Compound & Space group & Case & Theory & Result \\
\hline
V5Ru2Fe intermetallic & I4/mmm & - & MACE-MPA-0 (machine-learned potential) & c44 94.40 GPa; Poisson's ratio (Voigt–Reuss–Hill average) 0.328; polycrystalline longitudinal elastic wave velocity vl 6.816 km s⁻¹; S-wave velocity of the polycrystalline material 3.446 km s⁻¹; Debye temperature (elastic) 487.7 K \\
Ca2Cd3Cu2 intermetallic & C2/m & -0.8% biaxial strain parallel to (001) & r2SCAN & atomic volume 22 Å³/atom \\